DFT results

AlN, Zr–Ti complex (Zr_{Al}–Ti_{Al}), charge -1, spin 1/2, about Cs symmetry, nucleus: Al with 4 N at 1.87 to 1.88 Å, 2.83 Å from the atom with the most spin, mean of 2 alike
functional: HSE06 hybrid DFT
remark: the ground state is unsure
²⁷Al nuclear quadrupole coupling constant (NQCC): -3.21 MHz
EFG asymmetry parameter η: 0.48
atomic spin population (Voronoi partitioning): 0.044 electrons
atomic s spin population ρ_s (PAW sphere): 0.001 electrons
N_p↑ − N_p↓ in the atom's PAW sphere: 0.002 electrons
d contribution to the site's PAW-sphere spin magnetisation: 0.008 electrons